Compound  Space group  Functional  Result
C15 ScFe2  -  r2SCAN  avg. Bader charge (Sc) 1.42 e; avg. Bader charge (Fe) -0.71 e
ScHf2Cu4Ge4  Immm, orthorhombic  r2SCAN  avg. Bader charge (Sc) 1.54 e; avg. Bader charge (Hf) 1.58 e; avg. Bader charge (Cu) -0.26 e; avg. Bader charge (Ge) -0.91 e
MnAl2Ge  Cmcm, orthorhombic  r2SCAN  avg. Bader charge (Mn) -1.07 e; avg. Bader charge (Al) 1.10 e; avg. Bader charge (Ge) -1.12 e
Na3PO2S2  Pbca, orthorhombic  r2SCAN  avg. Bader charge (Na) 0.88 e; avg. Bader charge (P) 2.88 e; avg. Bader charge (O) -1.59 e; avg. Bader charge (S) -1.17 e
FeUSe3  Cmcm, orthorhombic  r2SCAN  avg. Bader charge (Fe) 1.00 e; avg. Bader charge (U) 1.96 e; avg. Bader charge (Se) -0.99 e
HfCr3Pt12  P4/mmm, tetragonal  r2SCAN  avg. Bader charge (Hf) 2.00 e; avg. Bader charge (Cr) 1.18 e; avg. Bader charge (Pt) -0.46 e
K3Sr2UO6  C2/m  r²SCAN+U  avg. Bader charge (K) 0.81 e; avg. Bader charge (Sr) 1.56 e; avg. Bader charge (U) 2.71 e; avg. Bader charge (O) -1.38 e
BaYCuSi3  Fmmm  r2SCAN  avg. Bader charge (Ba) 1.16 e; avg. Bader charge (Y) 1.67 e; avg. Bader charge (Cu) -0.47 e; avg. Bader charge (Si) -0.78 e
Na2PbUCl8  P2/m, monoclinic  r²SCAN+U  avg. Bader charge (Na) 0.89 e; avg. Bader charge (Pb) 1.36 e; avg. Bader charge (U) 2.46 e; avg. Bader charge (Cl) -0.70 e
AgZn4Ga4  I4/mmm, tetragonal  r2SCAN  avg. Bader charge (Ag) -0.30 e; avg. Bader charge (Zn) 0.11 e; avg. Bader charge (Ga) -0.04 e
HfCu3Si2  C2/m  r2SCAN  avg. Bader charge (Hf) 1.66 e; avg. Bader charge (Cu) -0.22 e; avg. Bader charge (Si) -0.50 e
Cs5FeO4  P21/c, monoclinic  r²SCAN+U+rVV10  avg. Bader charge (Cs) 0.77 e; avg. Bader charge (Fe) 1.66 e; avg. Bader charge (O) -1.38 e